Computed values

crystal & symmetry & functional & cell volume per atom [A^3/atom] \\
\hline
trigonal RbK2Na6Sb3 & P-3m1 & HSEsol & 28.6 \\
tetragonal RhVO4 & P4_3 & r2SCAN & 10.3 \\